Simulation summary

[r2SCAN] TiNb4C4 [I4/m]: formation energy = -0.73 eV/atom
[r2SCAN] tetragonal Ga₂Pt₄Na [P4₂/mnm]: formation energy = -0.58 eV/atom
[r2SCAN] hexagonal Ni₁₂Pr₂As₇ [P6̄]: formation energy = -0.54 eV/atom
[HSE06] monoclinic AlSrSiN₃ [Cc]: formation energy = -1.33 eV/atom
[r2SCAN] monoclinic Mo₅W₁₁ [Pm]: formation energy = 0.00 eV/atom
[r2SCAN+rVV10] orthorhombic Be₂CdSe₃ [Fdd2]: formation energy = -0.82 eV/atom
[HSE06] monoclinic Cd₃SrO₄ [C2/m]: formation energy = -1.46 eV/atom
[r2SCAN] monoclinic AlNi₃Li₂O₆ [C2]: formation energy = -1.89 eV/atom
[r2SCAN] Hf4TiN6 [Cmcm]: formation energy = -1.79 eV/atom
[r2SCAN+rVV10] monoclinic SnGa₂I₈ [C2/m]: formation energy = -0.53 eV/atom
[r2SCAN] defect chalcopyrite Al₂ZnSe₄: formation energy = -0.99 eV/atom
[r2SCAN] monoclinic Al₂₂Mg₇O₄₀ [Cm]: formation energy = -3.23 eV/atom